Computed values

We ran r2SCAN on Neᵢ in β-Ga₂Se₃ and found that its Ne–host binding energy for a single guest atom is -1.02 eV, its effective volume of one added neon atom is 25.9 Å^3 and its M_tot(host cell + one Ne atom) − M_tot(host cell) is 0.00 μ_B.
We ran r2SCAN+rVV10 on Ca₃EuO₄ (P4/mmm) and found that its modulus of rigidity is 79 GPa and its tensile modulus is 193 GPa.
When Mg₄AuTi₅O₁₆ (P1) is calculated with HSE06, the theoretical Eg is 1.89 eV.
When the (110) face of La₁₆IrSi₁₁ (P4̄) is calculated with r2SCAN, the electron work function is 3.01 eV.